Computed values

When the reaction ZrHCp2Cl* + H* → ZrCp2Cl* + H2* on Al-terminated D023-ZrAl3(110) is calculated with harmonic transition-state theory on rev-vdW-DF2 (remark: this method missed its lab check on barriers), the lg(kf/s⁻¹) at 200 °C, site-normalised, unit coverages is 1.4, the lg(kf/s⁻¹) at 300 °C, site-normalised, unit coverages is 3.4, the lg(kf/s⁻¹) at 400 °C, site-normalised, unit coverages is 4.9 and the log10 of the reverse rate coefficient in s⁻¹ per surface site at 300 °C, for unit coverages of the reacting species is 5.9.
When the Langmuir–Hinshelwood step RuCl4* + H* → RuCl3* + HCl* on H-precovered (16.7 H per nm²), Al-terminated RuAl(100) (1.07 nm² cell) is calculated with harmonic transition-state theory on optB88-vdW//rev-vdW-DF2 (remark: the same calculation in rev-vdW-DF2 missed its lab check on clean surfaces' barriers; the layer rearranges into a higher form than its reference, and a lower one may exist; it may split as it lands; the barrier may be too high, as the path starts above the reactants' lowest state; only an estimate, as no saddle converged; may be too fast, as any rise to the separated fragments isn't counted; further bonds break past the saddle), the lg(kf/s⁻¹) at 200 °C, site-normalised, unit coverages is -29.4, the lg(kf/s⁻¹) at 300 °C, site-normalised, unit coverages is -22.0 and the lg(kf/s⁻¹) at 400 °C, site-normalised, unit coverages is -16.8.
When the formation of Al(CH3CH(CH2)CH3)F* and CH3CH(CH2)CH3* from Al(CH3CH(CH2)CH3)2F* on the NiAl(100) slab terminated by Al atoms is calculated with harmonic transition-state theory on optB88-vdW//rev-vdW-DF2 (remark: the same calculation in rev-vdW-DF2 missed its lab check on barriers; the barrier may be far too high, as the top wasn't joined to the reactant; no saddle, as the path falls straight to the products), the log10 k_fwd (s⁻¹) at 200 °C is 8.2, the log10 k_fwd (s⁻¹) at 300 °C is 8.9, the log10 k_fwd (s⁻¹) at 400 °C is 9.4, the log10 of the reverse rate coefficient in s⁻¹ per surface site at 300 °C, for unit coverages of the reacting species is 5.3 and the log10 γ at 300 °C, γ = reaction probability per gas-surface collision is 0.0.
When the reaction Rh(EtCp)(CO)2* → Rh(cyclo[C(CHCH3)CHCHCHCH])(CO)2* + H* on Rh(111) precovered with 7.6 CO per nm² (1.57 nm² cell) is calculated with harmonic transition-state theory on rev-vdW-DF2 (remark: this method missed its lab check on clean surfaces' barriers; may be too fast, as any rise to the separated fragments isn't counted), the log10 k_fwd (s⁻¹) at 200 °C is 6.8, the log10 k_fwd (s⁻¹) at 300 °C is 7.7 and the log10 k_fwd (s⁻¹) at 400 °C is 8.4.
We ran harmonic transition-state theory on rev-vdW-DF2 on the reaction Pt(Cp)* → Pt(cyclo[CCHCHCHCH])* + H* on Pt(111) (remark: this method missed its lab check on barriers; the barrier may be too low, as DFT didn't follow the whole path) and found that its log10 k_fwd (s⁻¹) at 200 °C is 6.8, its log10 k_fwd (s⁻¹) at 300 °C is 7.6 and its log10 k_fwd (s⁻¹) at 400 °C is 8.2.
We ran harmonic transition-state theory on optB88-vdW//rev-vdW-DF2 on the reaction Mo(N(CH3)2)2* + H* → Mo(N(CH3)2)* + HN(CH3)2* on Mo/Si-terminated tetragonal MoSi2(110) (remark: the same calculation in rev-vdW-DF2 missed its lab check on barriers; the saddle is only one stage's, and another may be higher; DFT didn't follow the whole path) and found that its lg(kf/s⁻¹) at 200 °C, site-normalised, unit coverages is -2.2, its lg(kf/s⁻¹) at 300 °C, site-normalised, unit coverages is 0.5, its lg(kf/s⁻¹) at 400 °C, site-normalised, unit coverages is 2.4 and its log10 of the reverse rate coefficient in s⁻¹ per surface site at 300 °C, for unit coverages of the reacting species is 6.9.
When scission of Si3H8* into SiH3SiH2* and SiH3* on Si-terminated WSi2 (112) in its tetragonal form, precovered with 14.5 silicon atoms per nm² (1.24 nm² cell) is calculated with harmonic transition-state theory on rev-vdW-DF2 (remark: this method missed its lab check on clean surfaces' barriers; the surface itself rearranges; the layer rearranges into a lower form than its reference; an adsorbed state may be short-lived; the search may have missed a lower arrangement of the layer), the log10 k_fwd (s⁻¹) at 200 °C is 1.5, the log10 k_fwd (s⁻¹) at 300 °C is 3.3 and the log10 k_fwd (s⁻¹) at 400 °C is 4.5.
When SiH3Cl(ads) → SiH2Cl(ads) + H(ads) on Si-terminated NiSi2(111), PF3-precovered at 1.7 nm⁻² (1.15 nm² cell) is calculated with harmonic transition-state theory on optB88-vdW//rev-vdW-DF2 (remark: the same calculation in rev-vdW-DF2 missed its lab check on clean surfaces' barriers), the log10 k_fwd (s⁻¹) at 200 °C is 4.5, the log10 k_fwd (s⁻¹) at 300 °C is 5.7, the log10 k_fwd (s⁻¹) at 400 °C is 6.6 and the common logarithm of the reaction probability per surface collision from the gas phase at 300 °C, layer blocking not included is -5.7.
We ran harmonic transition-state theory on optB88-vdW//rev-vdW-DF2 on the reaction Ru(cymene)(tmm)* → Ru(cyclo[C(C(CH3)2)CHCHC(CH3)CHCH])(tmm)* + H* on Ru(0001) precovered with 5.0 O per nm² (1.59 nm² cell, cymene: p-cymene, tmm: trimethylenemethane) (remark: the same calculation in rev-vdW-DF2 missed its lab check on clean surfaces' barriers; may be too fast, as any rise to the separated fragments isn't counted) and found that its log10 k_fwd (s⁻¹) at 200 °C is 6.5, its log10 k_fwd (s⁻¹) at 300 °C is 7.7 and its log10 k_fwd (s⁻¹) at 400 °C is 8.6.
When bond scission in adsorbed SiH2CH3 yielding SiHCH3* + H* on the Si/Ti-terminated (131) plane of the C54 polymorph of TiSi2 (Miller indices for a < b < c) is calculated with harmonic transition-state theory on rev-vdW-DF2 (remark: this method missed its lab check on barriers), the log10 k_fwd (s⁻¹) at 200 °C is 10.3, the log10 k_fwd (s⁻¹) at 300 °C is 10.9, the log10 k_fwd (s⁻¹) at 400 °C is 11.3 and the log10 of the reverse rate coefficient in s⁻¹ per surface site at 300 °C, for unit coverages of the reacting species is 9.9.
When the reaction Co(iPr-amd)2* → Co(iPr-amd)* + iPr-amd* on Si-terminated CoSi2(111) precovered with 5.4 Cl per nm² (1.49 nm² cell, iPr-amd: N,N'-diisopropylacetamidinate) is calculated with harmonic transition-state theory on rev-vdW-DF2 (remark: this method missed its lab check on clean surfaces' barriers; includes a transfer of charge that depends on the cell, and is probably overstated; a lower path may have been missed; may be too fast, as any rise to the separated fragments isn't counted), the log10 k_fwd (s⁻¹) at 200 °C is -13.3, the log10 k_fwd (s⁻¹) at 300 °C is -9.1 and the log10 k_fwd (s⁻¹) at 400 °C is -6.1.
We ran harmonic transition-state theory on rev-vdW-DF2 on the Ir(CO)2* fragmentation step giving Ir(CO)* + CO* on an Ir(100) slab (remark: this method missed its lab check on barriers; DFT didn't follow the whole path) and found that its log10 k_fwd (s⁻¹) at 200 °C is 11.7, its log10 k_fwd (s⁻¹) at 300 °C is 11.9, its log10 k_fwd (s⁻¹) at 400 °C is 11.9 and its log10 of the reverse rate coefficient in s⁻¹ per surface site at 300 °C, for unit coverages of the reacting species is 10.0.
When the reaction Hf(MeCp)2(NH)* → Hf(MeCp)(NH)* + (MeCp)* on Hf/N-terminated HfN(100) is calculated with harmonic transition-state theory on RPBE//rev-vdW-DF2 (remark: an adsorbate's ring lies on the surface, and has nearly left its metal), the log10 k_fwd (s⁻¹) at 200 °C is 13.0, the log10 k_fwd (s⁻¹) at 300 °C is 13.1 and the log10 k_fwd (s⁻¹) at 400 °C is 13.1.
When the reaction Al(CH3CH(CH2)CH3)* → Al* + CH3CH(CH2)CH3* on Al/Cu-terminated η2-CuAl(001) (axes b < c < a) is calculated with harmonic transition-state theory on RPBE//rev-vdW-DF2 (remark: the barrier may be too low, as DFT didn't follow the whole path), the log10 k_fwd (s⁻¹) at 200 °C is 6.0, the log10 k_fwd (s⁻¹) at 300 °C is 7.1, the log10 k_fwd (s⁻¹) at 400 °C is 7.9 and the log10 of the reverse rate coefficient in s⁻¹ per surface site at 300 °C, for unit coverages of the reacting species is 7.4.
We ran harmonic transition-state theory on rev-vdW-DF2 on the reaction Si3H8* → SiH3SiH2* + SiH3* on Si-terminated TaSi2(10-12) precovered with 3.9 N(CH3)2 per nm² (1.53 nm² cell) (remark: this method missed its lab check on clean surfaces' barriers; an adsorbed state may be short-lived; it may split as it lands; the surface itself rearranges; the layer rearranges into a higher form than its reference, and a lower one may exist; only an estimate, as no saddle converged) and found that its log10 k_fwd (s⁻¹) at 200 °C is -0.6, its log10 k_fwd (s⁻¹) at 300 °C is 1.1 and its log10 k_fwd (s⁻¹) at 400 °C is 2.4.
When the cleavage of cyclo[CH(SiI2)CHCHCHCH]* to cyclo[CH(SiI)CHCHCHCH]* + I* on HfSi(210), Si termination, with axis lengths b < c < a is calculated with harmonic transition-state theory on r2SCAN+rVV10//rev-vdW-DF2 (remark: the same calculation in rev-vdW-DF2 missed its lab check on barriers), the log10 k_fwd (s⁻¹) at 200 °C is 12.3, the log10 k_fwd (s⁻¹) at 300 °C is 12.3, the log10 k_fwd (s⁻¹) at 400 °C is 12.3 and the log10 of the reverse rate coefficient in s⁻¹ per surface site at 300 °C, for unit coverages of the reacting species is 10.0.